DFT results

Nb2Al (I4/mmm) (at the lattice parameters of Nb2In) was studied in HSE06, where its electronic DOS in a window of about ±0.2 eV centered on the Fermi energy equals 0.612 states/eV per atom and its Fermi-surface average of vF equals 4.564 10⁵ m/s.
Within PBEsol, NiAs-type NbS (P63/mmc) (+1% uniaxial strain along [1-100]) is found to have an electronic DOS in a window of about ±0.2 eV centered on the Fermi energy of 0.650 states/eV per atom, a Fermi-surface average of vF of 5.215 10⁵ m/s, an E(ε) − E(0) of 0.660 meV/atom and a uniaxial normal stress (compression negative) of 1.602 GPa.
BaRh2P2 (I4/mmm) was studied in PBEsol, where its electronic DOS in a window of about ±0.2 eV centered on the Fermi energy equals 0.630 states/eV per atom.
Ti3Sn (Pm-3m) (-0.5% uniaxial strain along [111]) was studied in HSE06, where its electronic DOS in a window of about ±0.2 eV centered on the Fermi energy equals 0.836 states/eV per atom, its E(ε) − E(0) equals 0.336 meV/atom and its uniaxial normal stress (compression negative) equals -1.251 GPa.
Within LDA, CrIr (Pmma) is found to have an electronic DOS in a window of about ±0.2 eV centered on the Fermi energy of 0.877 states/eV per atom and a Fermi-surface average of vF of 3.856 10⁵ m/s.
ZrP (R3m) was studied in rSCAN, where its electronic DOS in a window of about ±0.2 eV centered on the Fermi energy equals 0.225 states/eV per atom and its Fermi-surface average of vF equals 3.567 10⁵ m/s.
Within r²SCAN, Hf2GaN (P63/mmc) is found to have an electronic DOS in a window of about ±0.2 eV centered on the Fermi energy of 0.288 states/eV per atom.
ZrCoPtZn (F-43m) was studied in rSCAN, where its electronic DOS in a window of about ±0.2 eV centered on the Fermi energy equals 0.328 states/eV per atom, its Fermi-surface average of vF equals 5.043 10⁵ m/s, its near-EF spin polarization equals 73.21 % and its largest on-site spin moment equals 1.435 Bohr magnetons.
Within OFR2, Pt2CuAl4 (P4/mmm) is found to have an electronic DOS in a window of about ±0.2 eV centered on the Fermi energy of 0.297 states/eV per atom.
Within HSE06, CaNi2As2 (I4/mmm) is found to have an electronic DOS in a window of about ±0.2 eV centered on the Fermi energy of 0.350 states/eV per atom.
Sr2Pd (I4/mcm) was studied in r²SCAN, where its electronic DOS in a window of about ±0.2 eV centered on the Fermi energy equals 0.458 states/eV per atom, its intraband plasma frequency ωp (isotropic average) equals 2.497 eV, its Drude plasma frequency for light polarized in the basal plane equals 2.344 eV, its free-carrier plasma energy in the c direction equals 2.777 eV, its directionally averaged resistivity–mean free path product equals 36.12 10⁻¹⁶ Ω m² and its ρ0λ within the basal plane equals 44.33 10⁻¹⁶ Ω m².
Within SCAN, rocksalt TaC (biaxially strained by -1% in the (110) plane) is found to have an electronic DOS in a window of about ±0.2 eV centered on the Fermi energy of 0.296 states/eV per atom and a Fermi-surface average of vF of 9.992 10⁵ m/s.
Within r²SCAN, HfZr2Cu (P4/mmm) (+1.6% biaxial strain in the (001) plane, other dimensions held) is found to have an electronic DOS in a window of about ±0.2 eV centered on the Fermi energy of 0.843 states/eV per atom, a Fermi-surface average of vF of 2.766 10⁵ m/s, an E(ε) − E(0) of 7.644 meV/atom and a ⟨σ∥⟩ (tension positive) of 3.644 GPa.
Within PBEsol, NiB (Cmcm) (-3% uniaxial strain along [010]) is found to have an electronic DOS in a window of about ±0.2 eV centered on the Fermi energy of 0.300 states/eV per atom, a Fermi-surface average of vF of 4.344 10⁵ m/s, an E(ε) − E(0) of 9.152 meV/atom and a uniaxial normal stress (compression negative) of -12.95 GPa.
Within PBEsol, Y3N (R-3c) is found to have an electronic DOS in a window of about ±0.2 eV centered on the Fermi energy of 1.148 states/eV per atom.
Within HSE06, La2Rh2Ag (P2/m) (biaxially strained by +1.2% in the (001) plane) is found to have an electronic DOS in a window of about ±0.2 eV centered on the Fermi energy of 0.453 states/eV per atom.
Within rev-vdW-DF2, Y2Pt3PdSi2 (P3m1) (at the lattice parameters of Y2Pt3PdGa2) is found to have an electronic DOS in a window of about ±0.2 eV centered on the Fermi energy of 0.456 states/eV per atom.
HfNbSn (I4/mmm) was studied in r²SCAN, where its electronic DOS in a window of about ±0.2 eV centered on the Fermi energy equals 0.446 states/eV per atom.
Within rev-vdW-DF2, ZrNbIn (I4mm) is found to have an electronic DOS in a window of about ±0.2 eV centered on the Fermi energy of 1.260 states/eV per atom and a Fermi-surface average of vF of 2.293 10⁵ m/s.
Within LDA, WVC2 (R-3m) (at the lattice parameters of WTiC2) is found to have an electronic DOS in a window of about ±0.2 eV centered on the Fermi energy of 0.580 states/eV per atom and a Fermi-surface average of vF of 5.244 10⁵ m/s.
Within PBEsol, Pd (R-3m) is found to have an electronic DOS in a window of about ±0.2 eV centered on the Fermi energy of 2.242 states/eV per atom, a Fermi-surface average of vF of 2.364 10⁵ m/s, an intraband plasma frequency ωp (isotropic average) of 6.064 eV, a Drude plasma frequency for light polarized in the basal plane of 6.585 eV, a free-carrier plasma energy in the c direction of 4.857 eV and a directionally averaged resistivity–mean free path product of 4.631 10⁻¹⁶ Ω m². In the lab, Pd (Fm-3m) shows a plasma energy of 5.67 eV (from infrared Drude fit, optical) and a plasma energy of 6.5 eV (crystalline, Drude range up to 0.16 eV, damping 0.16 eV, optical).
BaRhSi3 (I4mm) was studied in HISS+SOC, where its electronic DOS in a window of about ±0.2 eV centered on the Fermi energy equals 0.326 states/eV per atom.
Within PBEsol, LaGa2 (Fd-3m) is found to have an electronic DOS in a window of about ±0.2 eV centered on the Fermi energy of 0.591 states/eV per atom, an intraband plasma frequency ωp (isotropic average) of 3.886 eV and a directionally averaged resistivity–mean free path product of 15.02 10⁻¹⁶ Ω m².
TiVAl2 (I4/mmm) was studied in HISS, where its electronic DOS in a window of about ±0.2 eV centered on the Fermi energy equals 0.343 states/eV per atom and its Fermi-surface average of vF equals 5.505 10⁵ m/s.
Within HSE06, AlGa2 (Fd-3m) is found to have an electronic DOS in a window of about ±0.2 eV centered on the Fermi energy of 0.316 states/eV per atom.
TaAu2 (P6_3/mmc) was studied in HSE06, where its electronic DOS in a window of about ±0.2 eV centered on the Fermi energy equals 0.500 states/eV per atom, its GH equals 50.64 GPa, its Hill Young's modulus EH equals 140.2 GPa, its elastic stiffness coefficient c11 equals 292.5 GPa, its elastic stiffness coefficient c12 equals 196.1 GPa and its elastic stiffness coefficient c13 equals 130.0 GPa.
Within HSE06, SrYPtGa (Amm2) (at the lattice parameters of CaYPtGa) is found to have an electronic DOS in a window of about ±0.2 eV centered on the Fermi energy of 0.613 states/eV per atom and a Fermi-surface average of vF of 3.732 10⁵ m/s.
Mo4InGeC2 (P-6m2) was studied in r²SCAN, where its electronic DOS in a window of about ±0.2 eV centered on the Fermi energy equals 0.508 states/eV per atom.
TiNbRu2 (P4/mmm) (+2.4% [100]/[001] shear strain) was studied in HSE06, where its electronic DOS in a window of about ±0.2 eV centered on the Fermi energy equals 0.534 states/eV per atom, its Fermi-surface average of vF equals 4.825 10⁵ m/s, its E(ε) − E(0) equals 2.717 meV/atom and its tangential stress equals 2.426 GPa.
Within HISS, ZrW2Mo2C5 (P3m1) is found to have an electronic DOS in a window of about ±0.2 eV centered on the Fermi energy of 0.283 states/eV per atom.
Within WC, CdSe (Fm-3m) (biaxially strained by +1% in the (001) plane) is found to have an electronic DOS in a window of about ±0.2 eV centered on the Fermi energy of 0.325 states/eV per atom and a Fermi-surface average of vF of 4.033 10⁵ m/s.
HfRu2In (Fm-3m) was studied in TM, where its electronic DOS in a window of about ±0.2 eV centered on the Fermi energy equals 1.049 states/eV per atom and its Fermi-surface average of vF equals 2.835 10⁵ m/s.